First-principles data

- diffusion of the Si vacancy along the coincidence interface of Si-terminated CoSi2(111) with bcc Ta(110), matched at 5:8 surface cells, rotated by 24.7°, Ta strained by 0.5% and -1.5%: RPBE (remark: the same calculation in r2SCAN missed its lab check; an idealized interface) defect segregation energy, E_seg, from the CoSi₂ bulk to the boundary (negative for attraction) -1.31 eV
- diffusion of the Si self-interstitial along the Σ9 (221)[1-10] symmetric tilt grain boundary in fluorite CoSi2: DFT (PBEsol) (remark: not checked against measurements; the defect's lowest form includes an antisite, and might come apart) defect segregation energy, E_seg, from the CoSi₂ bulk to the boundary (negative for attraction) -0.64 eV